{"formula": "clean Si(001)-2x1, rebonded SB-stepped", "case": "reaction NH3(g) → NH2* + H* (dissociative adsorption) at the two atoms of the upper terrace's last dimer (bare Si and bare Si), 4.73 nm² simulation cell", "xc": "r2SCAN+rVV10", "remark": "the steps were kept buckled, though a level form with spins is lower in some methods", "d(N–Si) at the TS (bond formed) [Å]": 1.85, "d(H–Si) at the TS (bond formed) [Å]": 1.81, "d(N–H) at the TS (bond cleaved) [Å]": 1.42, "lower bound on ν_imag at the transition state [cm-1]": 1412}